{"compound": "Tl₅AmS₄", "space_group": "C2/m, No. 12", "method": "r2SCAN+rVV10", "magnetization M [μ_B/atom]": 0.60}
{"compound": "MnCu4Au", "space_group": "Cmmm", "method": "r2SCAN", "magnetization M [μ_B/atom]": 0.00}
{"compound": "Fe₂IrPt₂", "space_group": "Immm, No. 71", "method": "r2SCAN", "magnetization M [μ_B/atom]": 0.00}
{"compound": "ScUTe₃", "space_group": "Cmcm, No. 63", "method": "r2SCAN+rVV10", "magnetization M [μ_B/atom]": 0.59}
{"compound": "Hf3VTe8", "space_group": "R-3m", "method": "r2SCAN+rVV10", "magnetization M [μ_B/atom]": 0.15}
{"compound": "KSr(CO₃)₂", "space_group": "C2/c, No. 15", "method": "r2SCAN", "magnetization M [μ_B/atom]": 0.10}
{"compound": "Ni₆Ir₂Ge", "space_group": "P-1, No. 2", "method": "r2SCAN", "magnetization M [μ_B/atom]": 0.40}
{"compound": "Rb₂Bi₂PaS₆", "space_group": "C2/m, No. 12", "method": "r2SCAN+rVV10", "magnetization M [μ_B/atom]": 0.09}
{"compound": "LiEu₂", "space_group": "I4/mmm, No. 139", "method": "r2SCAN", "magnetization M [μ_B/atom]": 0.00}
{"compound": "MgTaF₆", "space_group": "C2/m, No. 12", "method": "r2SCAN", "magnetization M [μ_B/atom]": 0.12}
{"compound": "NbCrFe", "space_group": "Imma, No. 74", "method": "r2SCAN", "magnetization M [μ_B/atom]": 0.00}
{"compound": "Ba2Ni5Ga4", "space_group": "Fmmm", "method": "r2SCAN", "magnetization M [μ_B/atom]": 0.05}
{"compound": "NiPtZn2", "space_group": "Fm-3m", "method": "r2SCAN", "magnetization M [μ_B/atom]": 0.09}
{"compound": "Co₃FeSe₄", "space_group": "Cm, No. 8", "method": "r2SCAN", "magnetization M [μ_B/atom]": 0.12}
{"compound": "Cs2PaI6", "space_group": "Fm-3m", "method": "r2SCAN+rVV10", "magnetization M [μ_B/atom]": 0.00}
{"compound": "WICl₃", "space_group": "C2/c, No. 15", "method": "r2SCAN+U+rVV10", "magnetization M [μ_B/atom]": 0.00}